Computed values

| Formula | Symmetry | System | Theory | Remark | Result |
|---|---|---|---|---|---|
| amorphous indium gallium oxide with an atomic In:Ga ratio of 1:2 | - | O atom (bonded to 2 In and 1 Ga at 1.81 to 2.18 Å), defect-free quenched configuration #2 | HSE06 on r2SCAN geometries | such values missed their lab check; a learned potential made the glass | nuclear quadrupole coupling constant C_Q of ¹⁷O 5.28 MHz |
| the gas-phase dissociative ionization e⁻ + PtS → Pt⁺ + S + 2 e⁻ | - | - | PBE0-D3(BJ)//ωB97X-D3(BJ) | not checked against measurements; includes a large, rough spin-orbit shift | thermochemical onset at 0 K 13.01 eV |
| amorphous In-Ga-Zn-O (In:Ga:Zn = 4:2:3) | - | Zn atom (neighbours O at 1.84, 1.91, 2.02 and 2.18 Å; nearest metal In at 2.98 Å; 3.22 Å from the defect) at interstitial H (charge +1; as a hydroxyl; nearest metals In at 2.7 Å, Ga at 2.7 Å, In at 2.8 Å, In at 2.8 Å and Ga at 3.2 Å) | r2SCAN ΔSCF | not checked against measurements; a learned potential made the glass; without the cell's charged background, about 0.2 eV higher per unit of positive charge | Zn 2p core-level shift (CLS) from the mean Zn binding energy in the pristine film 0.43 eV |
| V_O–Cl complex near the a-SiO₂/a-InGaZnO₄ interface, model 2 | - | distance from interface 1 into the amorphous InGaZnO₄: 6.6 Å | HISS | one site in one model; a nearby site is lower; a lower state of another sort isn't counted; a lower structure may be missing; not checked against measurements | energy released on binding a free Cl atom, with the Fermi level at the valence-band maximum of amorphous InGaZnO₄ 1.36 eV; E_b(Cl) at E_F = midgap of a-InGaZnO₄ (vs. free Cl atom, E_b > 0 means bound) 3.14 eV |
| quartz (silicon dioxide) | P3₂21 | Nᵢ defect, q = -1, point group C1 | HSE06 at r2SCAN's lattice | - | N–O bond length at the defect 1.429 Å |
| amorphous InGaZnO4 | - | one He atom, at one cell's bottleneck, in a ring of 2 Ga, 2 Zn and 4 O atoms, centred 1.26 Å from the nearest atom of the undisturbed glass, closest contact He to O 2.07 Å, at the transition state | r2SCAN+rVV10 | a learned potential made the glass; bonds of the glass change; the energy may include a settling of the glass | net atomic charge on He (Bader) -0.04 e; Δr_max of the host atoms 1.74 Å; energy cost of deforming the glass 0.83 eV |
| 2×1-reconstructed Ge(100) with each dimer atom terminated by one H | - | reaction Ge-H* + SiCl4 → Ge-SiCl3* + HCl (ligand exchange on a hydrogen-ended surface), surface supercell of 1.28 nm² | transition-state theory on HSE06-D3(BJ)//r2SCAN+rVV10 | not checked against measurements | log10(rate/s⁻¹) per free site from the gas at 1 Torr, 100 °C -15.6; log10(rate/s⁻¹) per free site from the gas at 1 Torr, 200 °C -11.8; log10(rate/s⁻¹) per free site from the gas at 1 Torr, 300 °C -9.3; log10(rate/s⁻¹) per free site from the gas at 1 Torr, 400 °C -7.5; log10 k_ads→TS (k in s⁻¹) at 100 °C -10.6; log10 k_ads→TS (k in s⁻¹) at 200 °C -5.6 |
| B-substituted Si₃Ge (P-4m2, 2.08% of Si atoms replaced, dopant density 7.5×10²⁰ cm⁻³) | - | ordered alloy, periodic array of neutral dopants, site beside 4 Si, at the undoped r2SCAN lattice, site symmetry -42m, no spin-orbit coupling | LAK on r2SCAN geometries | not checked against measurements; another form is close in energy, and other methods may prefer it | distance of the Fermi level below the top of the valence band when as many holes are added to the undoped host's rigid bands 0.279 eV; g(E_F) of the undoped host in the rigid-band model at equal hole concentration 4.5e+21 per eV per cm³ |
| gas-phase dissociative ionization e⁻ + Mg(iPr-amd) → Mg⁺ + iPr-amd + 2 e⁻ | - | iPr-amd: N,N'-diisopropylacetamidinato | r2SCAN-D4//ωB97X-D3(BJ) | not checked against measurements | thermochemical onset at 0 K 10.02 eV |
| amorphous In-Ga-Zn-O (In:Ga:Zn = 1:3:2) | - | 12 non-hydroxyl O atoms (those within 4 Å of the defect) at interstitial H (charge -1; as a hydroxyl; nearest metals Zn at 2.6 Å, In at 2.6 Å, In at 2.7 Å, Ga at 3.0 Å and Ga at 3.1 Å) | r2SCAN | not checked against measurements; a learned potential made the glass; metals trap two of the electrons, and in HSE06 such forms are almost never as stable as charge +1; without the cell's charged background, about 0.2 eV higher per unit of positive charge | initial-state contribution to the mean oxygen 1s binding-energy shift from the same atoms in the absence of the defect -0.10 eV |
| Pd2Si | P-62m | free-standing 0.56 nm diameter [0001] nanowire, 6 atoms per repeat, as Pd4Si2 | r2SCAN | partly reconstructed from the ideal cut | average bond length change upon relaxation from the ideal cut -0.1 %; max. NW cross-sectional width (nucleus to nucleus) 3.9 Å |
| reaction Ni(tmeda)(CH3)Cl* → Ni(tmeda)Cl* + CH3* on Al/Ni-terminated NiAl(110) | - | tmeda: tetramethylethylenediamine | optB88-vdW//rev-vdW-DF2 | the same calculation in rev-vdW-DF2 missed its lab check; a bond is so stretched that an adsorbate may be little more than its pieces; the saddle has no imaginary mode on a rigid slab | E_a from the adsorbed reactant 0.18 eV |
| In_1 on Co(0001) | - | - | RPBE | the same calculation in r2SCAN+rVV10 missed its lab check on barriers | lowest hopping diffusion barrier 0.026 eV |
| unpassivated silicon (100) in the p(2×2) tilted-dimer structure | - | surface Si atom (bonded to 3 Si, and to N of the adsorbate; 0.5 Å below the adsorbate-free surface's top heavy atom) beside intact adsorbed benzotriazole, at a coverage of 0.85/nm² | r2SCAN+rVV10 | - | shortest Si–Si bond 2.34 Å; largest bond length d(Si–Si) 2.37 Å; Si–N(ads) bond length 1.90 Å |
| one Ni atom on a free-standing graphene monolayer with a divacancy and 4 substitutional N at its rim | - | - | r2SCAN+rVV10 | not checked against measurements; the atom falls into the opening, which then holds it; leaving the opening costs more | cross-layer diffusion barrier starting at the landing site 0.00 eV |
| beta-gallia | - | Au(Ga) defect, q = +2 defects on Ga(oct) sites at 1E20/cm³, excl. free-carrier scattering, directional avg. | r2SCAN + T-matrix and Boltzmann transport | this method missed its lab check on dopants that give free carriers | lattice thermal conductivity κ_L at 300 K in the mass-only approximation for defect scattering 15.4 W/(m·K) |